DFT results

We ran transition-state theory on optB88-vdW//r2SCAN+rVV10 on tris(dimethylamino)(methyl)silane adsorbed on clean W(110) (in-plane cell area 1.13 nm², pressure of the gas 10 Pa) (remark: not checked against measurements) and found that its log10(equilibrium coverage) of the molecularly adsorbed species at 250 °C, as a fraction of sites and with reactions neglected is -3.4. We ran DD-r2SCAN on Ge on Si's site in α-quartz SiO2 [P3221] (net spin 0 μB at charge 0 and 1 μB at charge -1) (remark: the same atoms are lower as another defect; one vibration describes it poorly; from an extrapolated curve; such values missed their lab check) and found that its Huang–Rhys S of the final charge state -1 after a vertical transition at the geometry of charge state 0 is 84.